Calculated properties

At the AM05 level, niobium diphosphide (C2/m) (+1% biaxial strain in the (001) plane, other dimensions held) shows a strain energy of 3.488 meV atom⁻¹ and an average in-plane normal stress (+ tensile, − compressive) of 3.861 GPa.

At the BLYP level, scheelite-type calcium molybdenum oxide (I4_1/a) (remark: doubtful: it includes the strain energy of another functional's geometry) shows a formation enthalpy of -2.72 eV per atom. When it is measured, the formation enthalpy is -1546 kJ/mol (powellite, tetragonal, 298 K).

According to PET-OMat-S (machine-learned potential), Cu2CdSnTeS3 (Cm) has a formation enthalpy of -0.35 eV per atom.

According to rev-vdW-DF2, Sr4GeTeI2 (P2/m) (-1.5% uniaxial strain along [100]) has a strain energy of 1.028 meV atom⁻¹ and a uniaxial stress (+ tensile, − compressive) of -0.568 GPa.